Calculated properties

Task: estimate the RPBE//r²SCAN+rVV10 result for the reaction Mg* + 2 F* + CH3CN(g) → Mg vacancy + MgF2(CH3CN)(g) at a top Mg atom (originally bonded to 5 F) on MgF2(110) surface (surface area of 1.58 nm² per cell) (remark: not checked against measurements).
Answer: overall reaction energy, normalized per atom removed 3.50 eV

Task: estimate the r2SCAN result for the recoil ejection of F from the surface of Si(111), with one Cl on each top Si atom, then modified (Cl replaced by F: 7.8 per nm²) (kick along the outward normal to the F atom, which has 1 F-Si bond to the surface and is outermost, 1.15 nm² cell at 0 K) (remark: this method missed its lab check on differences between elements' cohesive energies).
Answer: vertical dissociation energy for removing a neutral fluorine atom at fixed geometry 5.72 eV

Task: estimate the CCSD(T)//ωB97X-D3(BJ) result for the gas-phase abstraction AlCl3 + GeH3 → AlCl2 + GeH3Cl (remark: the same calculation in ωB97M-V missed its lab check on activation energies; its basis overbinds saddles with such heavy atoms, so the barrier is probably too low).
Answer: activation enthalpy ΔH‡ at 298 K for the doublet pathway from isolated reactants 89.0 kJ/mol

Task: estimate the PBEsol on HSE06 geometries result for Ru on Ti's site in rutile TiO2 (P42/mnm) (charge +3, spin 1/2, about Cs symmetry, nucleus: Ti with 6 O at 1.88 to 2.14 Å, 3.68 Å from the atom with the most spin, mean of 4 alike) (remark: not checked against measurements; the sign means little, as η is near 1).
Answer: ⁴⁷Ti quadrupolar coupling constant 21.9 MHz

Q: What does r2SCAN give for interstitial O next to a vacancy of Mo in Al5Mo (R-3c)?
A: The relaxation volume in a 192-site supercell is 8.8 Å³, the separation between the defect atom and its nearest Al neighbour is 1.81 Å and the O–vacancy-centre distance is 2.38 Å.

Q: What does DD-r²SCAN give for Mg on Ti's site in tetragonal SrTiO3 (I4/mcm) (net spin 1 μB at charge -1 and 0 μB at charge -2) (remark: one charge is never the lowest (negative U); depends on the cell's size; the host itself traps this carrier about as well; may include a distortion of the host itself)?
A: The transition level ε(−1/−2) measured from the VBM is 0.50 eV and the transition level ε(−1/−2) measured down from the CBM is 3.25 eV.

Q: What does DD-r²SCAN give for Os on Al's site in wurtzite AlN (P63mc) (net spin 1 μB at charge +2 and 0 μB at charge +1) (remark: such values missed their lab check)?
A: The emission FWHM at 0 K for electron capture in charge state +2 is 0.50 eV and the photoluminescence linewidth at 0 K for recombination of a valence-band hole with the defect in charge state +1 is 0.47 eV.

Task: estimate the transition-state theory on RPBE//r²SCAN+rVV10 result for the reaction O-SnMe3* + H2O → O-SnMe2(OH)* + CH4 (co-reactant's ligand exchange; following O-H* + SnMe4 → O-SnMe3* + CH4; the grafted Sn is bonded to one O of the surface) on hydroxylated bixbyite In2O3(111), with 3.4 bridging OH per nm² (1.78 nm² cell) (remark: r2SCAN+rVV10 missed its lab check on barriers; a higher saddle may lie on the way; the barrier may be largely the molecule's release from another site).
Answer: log₁₀ of the rate of crossing the barrier from the gas, per free site, in s⁻¹, at p = 1 Torr and T = 200 °C -16.6, log₁₀ of the rate of crossing the barrier from the gas, per free site, in s⁻¹, at p = 1 Torr and T = 300 °C -13.6, log₁₀ of the rate of crossing the barrier from the gas, per free site, in s⁻¹, at p = 1 Torr and T = 400 °C -11.4, log10(k/s⁻¹) from the adsorbed state at 100 °C -15.0, log10(k/s⁻¹) from the adsorbed state at 200 °C -9.3 and log10(k/s⁻¹) from the adsorbed state at 300 °C -5.6

Task: estimate the r²SCAN molecular dynamics result for the recoil ejection of GeCl from the surface of Si0.5Ge0.5(100)-2×1:H (one per dimer atom) after H→Cl exchange at 4.9 per nm² (GeCl given a 7.038 eV kick as a whole normal to and out of the surface, 2 Ge-Ge and 1 Ge-Si bonds to the surface, Ge lying 2.06 Å below the top atom, 1.22 nm² lateral cell, 0 K, one MD run).
Answer: F_restoring on GeCl at t = 16.19 fs 3.00 eV/Å, F_restoring on GeCl at t = 31.59 fs 3.85 eV/Å, F_restoring on GeCl at t = 51.39 fs 2.05 eV/Å, F_restoring on GeCl at t = 75.59 fs 1.14 eV/Å, F_restoring on GeCl at t = 101.99 fs 1.04 eV/Å and F_restoring on GeCl at t = 134.99 fs 0.97 eV/Å

Task: estimate the r2SCAN result for antipolar Pbca Hf0.5Zr0.5O2 co-doped with 6.25% La and 6.25% Gd on the cation sublattice and charge-compensated by 3.12% vacancies on the O sublattice (0 GPa, Hf14Zr14La2Gd2O62 quasirandom supercell, single configuration) (remark: not checked against measurements).
Answer: pseudocubic lattice parameter, shortest axis 5.097 Å, pseudocubic lattice parameter bpc, with apc ≤ bpc ≤ cpc 5.165 Å and largest pseudocubic lattice parameter 5.294 Å

Q: What does r²SCAN with a full core hole give for an O atom (neighbours Zn at 1.92 Å (which has 4 O), Zn at 2.00 Å (5 O), In at 2.09 Å (5 O), Zn at 2.16 Å (6 O)) in amorphous In-Zn-O with In:Zn = 1:1 (quenched structure 6, no defects, broadening of 1 eV, energy axis shifted so the ZnO peak matches experiment) (remark: such values missed their lab check; a learned potential made the glass)?
A: The oxygen K-edge photoabsorption onset (defined by σ reaching 0.25 Mb) is 532.14 eV, the centre of gravity of the oxygen K-edge X-ray absorption spectrum over 528–548 eV is 538.30 eV, the O K-edge XANES peak energy (peak 1 of 2) is 535.2 eV and the O K-edge absorption peak energy (2nd of 2 peaks) is 537.6 eV.

Q: What does rev-vdW-DF2//r²SCAN+rVV10 give for CO on fluorinated α-Al2O3(0001) with 5.1 nm⁻² terminal F and 5.1 nm⁻² bridging F (associative (non-dissociative) adsorption at 0.73 nm⁻²) (remark: not checked against measurements)?
A: The adsorption energy E_ads (negative = exothermic) is -0.35 eV.

Task: estimate the HSE06 ΔSCF on r²SCAN geometries result for a Zn atom (neighbours O at 2.06, 2.08, 2.10 and 2.12 Å; H at 1.72 Å; nearest metal Zn at 2.93 Å; 1.72 Å from the defect) at an O vacancy with one H 2.9 Å away (charge -1; as H on metal; the missing O was bonded to 4 Zn; the metals nearest to the vacant site are Zn at 1.5 Å, Zn at 1.6 Å, Zn at 1.8 Å, Zn at 2.3 Å and Zn at 3.2 Å) in amorphous In-Zn-O with In:Zn = 1:2 (remark: not checked against measurements; a learned potential made the glass; it may ionize in a larger cell; metals trap two of the electrons, and in HSE06 such forms are almost never as stable as charge +1; without the cell's charged background, about 0.2 eV higher per unit of positive charge).
Answer: Zn 2p BE shift vs. mean Zn BE of the defect-free film -0.37 eV

Task: estimate the PBEsol result for Ba/W co-substituted Pca2₁ Hf0.5Zr0.5O2 (Ba on 6.25% of cation sites, W on 6.25% of cation sites) (no applied stress, random alloy modelled by one Hf14Zr14Ba2W2O64 SQS, single-domain, axis convention: 1 the longest axis, 3 parallel to P on the fluorite-referenced branch) (remark: not checked against measurements).
Answer: effective d33,f of a film clamped by its substrate, along c -5.82 pm/V

Q: What does r2SCAN give for the 12 O atoms (those within 4 Å of the defect) at an O vacancy (charge +2; the missing O was bonded to 3 Ga; nearest metals Ga at 1.8 Å, Ga at 1.9 Å, Ga at 3.3 Å, Ga at 3.5 Å and Ga at 3.6 Å) in amorphous In-Ga-O with In:Ga = 1:5 (remark: not checked against measurements; a learned potential made the glass; includes a lasting rearrangement of the glass; without the cell's charged background, about 0.2 eV higher per unit of positive charge)?
A: The average defect-induced change in the initial-state O 1s binding energy of the same atoms is 0.23 eV.

Task: estimate the r²SCAN+rVV10 result for the band of the O-H stretch of OH bonded to Hf and Si (one mode per cell) at the reacting site after the step Hf-O-H* + ZnEt2 → Hf-O-ZnEt* + C2H6 (earlier: HfCl4 binds at O-H and loses Cl as HCl, then H2O replaces the grafted group's Cl with OH, releasing HCl (three times)) on α-cristobalite SiO2(101) surface with 4.9 single silanol groups per nm² (in-plane cell area of 1.6 nm²) (remark: not checked against measurements; the product may have lower forms).
Answer: IIR per cell (E ⊥ surface) 12 km/mol

Q: What does PBEsol give for the band of the rock of CH3 bonded to C (mixed with the wag of CH2 bonded to C and Zn; the 2nd highest in wavenumber of 4 such; 2 modes per cell) at the reacting site after the step ZnEt2 → ZnEt* + Et* on ruthenium(0001) carrying a quarter monolayer of oxygen in hcp hollows, (2×2) (in-plane cell area of 1.0 nm²) (remark: such values missed their lab check in r2SCAN+rVV10; the product may have lower forms)?
A: The intensity-weighted average harmonic wavenumber is 1108 cm-1.

Task: estimate the harmonic transition-state theory on RPBE//rev-vdW-DF2 result for the reaction SiH3CH3* → CH3* + SiH3* on Si-terminated TaSi2(10-12) precovered with 7.9 CH3 per nm² (1.53 nm² cell) (remark: the surface itself rearranges; the layer rearranges into a lower form than its reference; an adsorbed state may be short-lived; the layer has a lower arrangement that the search missed; the barrier may be too high, as the path starts above the reactants' lowest state; counts from the reactant's rearranged layer; the top may be too high, as its layer is in a higher form than the reactant's; further bonds break past the saddle; the reactant is unbound in this method, so this means little).
Answer: log10(kf/s⁻¹) at 200 °C -12.2, log10(kf/s⁻¹) at 300 °C -7.9 and log10(kf/s⁻¹) at 400 °C -4.8

Task: estimate the PBE0-D3(BJ)/SMD//B3LYP-D4 result for the aqueous cleavage of the Sn-O bond of Sn(OH)3-OSn(OH)2CH3 (a cluster model of a tin-oxo resist) by water (hydrolytic cleavage in neat water with 3 additional explicit waters) (remark: this method missed its lab check; includes the metal's uptake of water; the metal may hold too few waters; forms with a further bridge, which can be much lower, were left out).
Answer: Gibbs free energy of the product complex relative to the separated reactants at 25 °C -27.8 kJ/mol

Task: estimate the HSE06 result for the O interstitial near the interfaces of a ZrO2/SiO2/Si(001) gate stack (2.3 Å into the amorphous SiO2 from interface 3, the second interface of SiO2 with ZrO2, bonded to 1 O + 1 Si at charge 0, Fermi level at the VBM of Si, against O2 molecules) (remark: one site in one model; not checked against measurements).
Answer: formation energy of the defect with charge q = 0 0.56 eV

Q: What does r²SCAN ΔSCF on r²SCAN+rVV10 geometries give for an N atom (in Cl3H3N2W; bonded to H, N and W) of the adsorbed product of the step N-WCl4* + N2H4 → N-WCl3(NHNH2)* + HCl (earlier: WCl5 binds at N-H and loses Cl as HCl) on (0001)-oriented β-Si3N4 with surface concentrations of 6.0 × 10¹⁴ NH2/cm² and 6.0 × 10¹⁴ NH/cm² (areal coverage of 0.67 per square nanometer) (remark: its lab check passed, but had no case like this; the product may have lower forms)?
A: The BE(N 1s) relative to E_vac of the surface prior to adsorption (single-line experimental calibration) is 402.33 eV, the N 1s relative binding energy (substrate line set to zero) is 1.91 eV, the initial-state N 1s chemical shift referenced to the substrate signal is 1.69 eV and the relaxation contribution to the N 1s chemical shift with respect to the substrate peak is 0.22 eV.

Task: estimate the harmonic transition-state theory on r²SCAN+rVV10//rev-vdW-DF2 result for the surface reaction (CH3)3CNH_ads → CH3C(CH3)NH_ads + CH3_ads at the Hf/N-terminated (100) surface of HfN (remark: the same calculation in rev-vdW-DF2 missed its lab check on barriers).
Answer: log10(kf/s⁻¹) at 200 °C -1.5, log10(kf/s⁻¹) at 300 °C 1.1, log10(kf/s⁻¹) at 400 °C 2.9 and log10 of the backward rate constant in site⁻¹ s⁻¹ at 300 °C and unit coverages -3.5

Q: What does PBEsol give for amorphous-phase Ti36Si24O40 (amorphized by a melt-quench cycle) (remark: its elements have begun to separate, so it may depend on the cell's size; a learned potential made the glass)?
A: The d_min(Si–Si) is 2.30 Å, the shortest Si–Ti distance is 2.42 Å, the shortest Si–O distance is 1.61 Å, the d_min(Ti–Ti) is 2.66 Å, the shortest Ti–O distance is 1.78 Å and the d_min(O–O) is 2.33 Å.

Q: What does DLPNO-CCSD(T)/CBS//B3LYP-D4 plus ωB97M-V/SMD solvation give for the aqueous cleavage of the Ti-N bond of TiF3-NH2 (a cluster model of the oxidised surface of a nitride of Ti) by acid hydrolysis with H3O⁺ (3 further explicit waters, etchant at 1 mol/L, hydrolysis) (remark: this method missed its lab check; includes the metal's uptake of water; the metal may hold too few waters)?
A: The ΔG(separated reactants → reactant complex) at 25 °C is -93.7 kJ/mol, the ΔG(separated reactants → TS) at 25 °C for Ti–N rupture is -29.7 kJ/mol and the Gibbs free energy of the product complex relative to the separated reactants at 25 °C is -125.0 kJ/mol.